DFT results

When Ba<sub>3</sub>Sc<sub>4</sub>O<sub>9</sub> (R-3) (+4.5% (11-20) biaxial strain) is calculated with HSE, the calculated band gap is 4.76 eV. We ran GW (G0W0@HSE06) on SrInSiH (P3m1) and found that its calculated band gap is 1.14 eV. We ran GGA-PBEsol on Sr<sub>3</sub>Se<sub>2</sub>Te (P-3m1) and found that its elastic constant C13 is 29.12 GPa, its elastic constant C33 is 66.83 GPa, its elastic constant C44 is 34.89 GPa, its Poisson's ratio (Hill average) is 0.239, its longitudinal speed of sound in a polycrystal is 4.015 km/s and its transverse speed of sound in a polycrystal is 2.353 km/s. We ran TM on Ni<sub>6</sub>SnPb (Cmmm) and found that its formation energy is -0.07 eV per atom. We ran GGA-PBEsol on Lu<sub>3</sub>S<sub>2</sub> (R-3m) and found that its bulk modulus is 86 GPa. When NaInO<sub>2</sub> (R3m) is calculated with r²SCAN (remark: doubtful: two programs disagree under PBEsol), the lattice thermal conductivity along the c axis at 300 K is 5.509 W/(m K). When ZnTeO<sub>4</sub> (P2/c) (biaxially strained by +3.6% in the (010) plane, cell otherwise fixed) is calculated with r2SCAN+D3(BJ)-ATM+SOC, the calculated band gap is 1.22 eV. When HgYAuGa (F-43m) (at the lattice parameters of MgYAuGa) is calculated with WC, the density of states within about 0.2 eV of the Fermi level is 0.376 states/eV per atom.